Calculated properties

r2SCAN+rVV10 gives a 2D slab of In3Ga3SSe5 (remark: doubtful) an ionization potential of 6.08 eV. HSE06 gives I_S (8-fold site) in cerium disulfide (CeS2) [#129] (substitution level 1/16) a largest local magnetic moment (spin contribution) of 0.925 μB. SCAN+rVV10 gives LuS2 [#12] an average electron effective mass of 0.41 m0. PBEsol predicts that Ta_Hf (site 2 of 2) in a sheet of Hf3Ti2Se10 (substitution level 1/6) has a workfunction of 5.16 eV. HSE06 predicts that Hf3GeO8 [I-42m] has a theoretical largest gap near E_F of 6.384 eV and a theoretical electronic gap between occupied and empty levels of 6.384 eV. r2SCAN+SOC predicts that Zn3Ga2Sn3N8 [#81] has a formation energy from the elements of -0.18 eV/atom. r2SCAN predicts that CoPt4Ni4 (100) [#139] (slab thickness = 15.8 Å) has a net magnetization of 0.80 μB per atom. PBEsol gives V6Pd3NiAg2 [#12] a volume per atom of 13.6 Å³/atom.